First-principles data

RbB₃O₅ (rubidium triborate) [No. 5]
functional: DFT-r2SCAN
ε(0): 4.8

PbPdRb [No. 11]
functional: DFT-r2SCAN
minimum over directions of the r2SCAN phonon-limited resistivity ρ at 300 K: 28.95 micro-ohm cm
ρ_max/ρ_min over crystal directions in r2SCAN: 68.74
phonon-limited resistivity at 77 K from the Ziman formula (r2SCAN): 14.62 micro-ohm cm
phonon-limited (1/ρ)(dρ/dT) at T = 300 K from r2SCAN: 0.337 % per K
Drude relaxation time at 300 K (r2SCAN): 9.5 fs
ħω_p (r²SCAN): 2.91 eV

HfTiH3 [Cmmm]
functional: DFT-r2SCAN
remark: the magnetic order is undecided
max. atomic moment: 0.19 μB
net magnetization: 0.00 T
spin polarization ratio at the Fermi energy (absolute value): 0.0 %
energy by which FM order is favored over the best competing order: -1 meV per magnetic atom

ilmenite-type SnTiO₃ [No. 148]
functional: r²SCAN with independent particles and HSE06's gap, at 589 nm
refractive-index anisotropy Δn at 589 nm (when below the direct energy gap): 0.132
refractive index at 589 nm (for photon energies below the direct gap): 2.38

MoNbSeS₂ [No. 11]
functional: DFT-r2SCAN
V/N: 18.4 Å³ per atom

rock-salt LuTe [Fm-3m]
functional: r²SCAN+rVV10
ΔH_f: -1.26 eV/atom

Pb₂TeO₅ [No. 15]
functional: DFT-HSE06
ε_∞: 4.92
lowest Γ-point optical vibrational wavenumber: 37 cm⁻¹
highest optical phonon frequency for q → 0 including the nonanalytic term: 726 cm⁻¹

ScAgSe₂ [No. 113]
functional: DFT-r2SCAN
ΔH_f: -1.25 eV/atom

LiCu3Ga2 [P-3m1]
functional: DFT-r2SCAN
V/N: 12.7 Å³ per atom

RbGeBrCl₂ [No. 33]
functional: r²SCAN, of the electrons alone, at long wavelengths
refraction index: 1.773
birefringence magnitude: 0.147

LaCuP [P63/mmc]
functional: r²SCAN+rVV10
ΔH_f: -1.14 eV/atom

TcNb₃Cs₂O₁₂ [No. 160]
functional: BEEF-vdW
ρ: 4.58 g/cc